Computed values

As2 Ga1 Pd7 Te2 (I4/mmm, no. 139); r²SCAN; spectral width of the hyperbolic regime 0.30 eV; mean interband ε″ (800–2500 nm) 42
Ga3 La1 Pd1 (I4mm, no. 107); r²SCAN; spectral width of the hyperbolic regime 0.00 eV; mean interband ε″ (800–2500 nm) 41
La2 Mg5 Y1 (I4/mmm, no. 139); r²SCAN; spectral width of the hyperbolic regime 0.00 eV; mean interband ε″ (800–2500 nm) 38
Ni5 V1 Zn4 (P4/mmm, no. 123); r²SCAN; spectral width of the hyperbolic regime 0.00 eV; mean interband ε″ (800–2500 nm) 43
Au1 Mg6 Zn1 (I4/mmm, no. 139); r²SCAN; spectral width of the hyperbolic regime 0.00 eV; mean interband ε″ (800–2500 nm) 53
ordered LaPt2In0.5Al1.5 (P-4m2, no. 115); r²SCAN; spectral width of the hyperbolic regime 0.00 eV; mean interband ε″ (800–2500 nm) 37
Au1 C1 Hf3 N1 (P-3m1, no. 164); r²SCAN; spectral width of the hyperbolic regime 0.00 eV; mean interband ε″ (800–2500 nm) 41
Ag1 Hg1 Rb2 (P21/m, no. 11); r²SCAN; spectral width of the hyperbolic regime 0.22 eV; mean interband ε″ (800–2500 nm) 6.5
Mn1 Ni1 Sb2 (P-3m1, no. 164); r²SCAN; spectral width of the hyperbolic regime 0.00 eV; mean interband ε″ (800–2500 nm) 42
Eu1 Gd1 Se2 (R-3m, no. 166); r²SCAN+rVV10; spectral width of the hyperbolic regime 0.00 eV; mean interband ε″ (800–2500 nm) 8.4
Cu3 Mg2 Rh1 (R-3m, no. 166); r²SCAN; spectral width of the hyperbolic regime 0.00 eV; mean interband ε″ (800–2500 nm) 36
Mg4 Pd1 Pt2 (R-3m, no. 166); r²SCAN; spectral width of the hyperbolic regime 0.00 eV; mean interband ε″ (800–2500 nm) 45